First-principles data

Compound & Space group & Method & E_f [eV atom⁻¹] \\
\hline
ZnRh7 & Fm-3m & HSE & -0.14 \\
NbAu3 & Pmmn, orthorhombic & r²SCAN+SOC & -0.12 \\
Gd2NiAl4Si2 & I4/mmm, tetragonal & MACE-MPA-0 (machine-learned potential) & -0.62 \\
SrCdCr2O8 & I-4m2, tetragonal & LAK & -2.08 \\